Simulation summary

Compound & Symmetry & Method & ΔE$_f$ [eV per atom] \\
\hline
AlLaSn & P6$_3$/mmc & r2SCAN+SOC & -0.68 \\
Ni9Cu2Ag & C2/m & MACE-MPA-0 (machine-learned potential) & 0.08 \\